Calculated properties

crystal	space group	case	functional	remark	result
IrRu$_2$O$_6$	-	(0001) surface slab, ~8 Å slab cut parallel to the {111} planes of the cubic parent structure	HSE06 hybrid DFT	-	mean density of states in a window of roughly ±0.2 eV centred on E$_F$ 0.121 states/eV per atom
trigonal YLa$_2$O$_3$	P$\bar{3}$m1, #164	-	BEEF-vdW	-	mean density of states in a window of roughly ±0.2 eV centred on E$_F$ 0.497 states/eV per atom
tetragonal NiPt$_2$CoFe$_4$	P4mm, #99	(110)-oriented surface, film thickness 9.4 Å	r2SCAN meta-GGA	-	mean density of states in a window of roughly ±0.2 eV centred on E$_F$ 0.637 states/eV per atom; largest local spin magnetic moment μ$_{spin}$ 3.412 μB
tetragonal ZnCo$_3$	P4/mmm, #123	(110)-oriented surface, film thickness 5.3 Å	r2SCAN meta-GGA	-	mean density of states in a window of roughly ±0.2 eV centred on E$_F$ 0.697 states/eV per atom; largest local spin magnetic moment μ$_{spin}$ 2.002 μB
tetragonal SnInAu$_2$Ba	I$\bar{4}$m2, #119	(100)-oriented surface, film thickness 9.3 Å	r2SCAN meta-GGA	doubtful	mean density of states in a window of roughly ±0.2 eV centred on E$_F$ 0.452 states/eV per atom
rhombohedral CoFe$_6$	R$\bar{3}$m, #166	(0001)-oriented surface, film thickness 17.0 Å	BEEF-vdW	-	mean density of states in a window of roughly ±0.2 eV centred on E$_F$ 0.813 states/eV per atom; spin polarization near the Fermi level 4.38 %; largest local spin magnetic moment μ$_{spin}$ 2.844 μB
tetragonal V$_2$Sc	I4/mmm, #139	-	MS-PBEl	-	mean density of states in a window of roughly ±0.2 eV centred on E$_F$ 0.901 states/eV per atom; mean Fermi velocity ⟨v$_F$⟩ 2.941 10⁵ m/s
tetragonal Pt$_3$Ir	P4/nmm, #129	(100)-oriented surface, film thickness 8.2 Å	r2SCAN meta-GGA	-	mean density of states in a window of roughly ±0.2 eV centred on E$_F$ 1.587 states/eV per atom
orthorhombic Pt$_2$YSi	Pnma, #62	(100)-oriented surface, film thickness 3.6 Å	r2SCAN meta-GGA	doubtful	mean density of states in a window of roughly ±0.2 eV centred on E$_F$ 0.561 states/eV per atom
V4Mo5	C2/m	(110) surface, 14.9 Å film	vdW-DF2	-	mean density of states in a window of roughly ±0.2 eV centred on E$_F$ 0.855 states/eV per atom
orthorhombic Ga$_2$CuBa	Cmcm, #63	(001)-oriented surface, film thickness 14.2 Å	WC	doubtful	mean density of states in a window of roughly ±0.2 eV centred on E$_F$ 0.458 states/eV per atom
HfPdCu	I4mm	(110) surface, 11.9 Å film	BEEF-vdW	-	mean density of states in a window of roughly ±0.2 eV centred on E$_F$ 0.560 states/eV per atom